First-principles data

| Formula | Case | Theory | Remark | Isotropic ²⁷Al hyperfine coupling a [MHz] | Axial ²⁷Al hyperfine coupling b (A∥ = a + 2b) [MHz] |
|---|---|---|---|---|---|
| wurtzite aluminium nitride | N_i-Zr_Al associate, charge -1, spin 1/2, about C1 symmetry, nucleus: Al with 5 N at 1.93 to 2.01 Å, 3.76 Å from the atom with the most spin | HSE | this charge is never the stable one; the isotropic part lacks core polarization | 8.04 | 4.70 |
| alpha-aluminium oxide | Y_Al-La_Al associate, charge +1, spin 1/2, about C1 symmetry, nucleus: Al with 6 O at 1.84 to 1.97 Å, 1.87 Å from the atom with the most spin | DD-PBE0 on HSE06 geometries | the isotropic part lacks core polarization | -11.3 | 0.70 |